DFT results

With r2SCAN molecular dynamics, we obtain for a recoiling P atom in GaP (space group F-43m) (bonded to 4 Ga, 144-atom cell at 0 K, kicked along [0.75 0.4 1], 54° from pointing at a bonded neighbour, on a line that passes 1.3 Å from the P atom 3.6 Å ahead) a max. KE of any other atom (E_PKA = 6.91 eV) of 1.3 eV, a max. KE of any other atom (E_PKA = 8.29 eV) of 1.1 eV, a max. KE of any other atom (E_PKA = 9.95 eV) of 1.6 eV, a max. KE of any other atom (E_PKA = 11.9 eV) of 1.0 eV, a max. KE of any other atom (E_PKA = 13.1 eV) of 2.1 eV and a max. KE of any other atom (E_PKA = 14.3 eV) of 1.2 eV.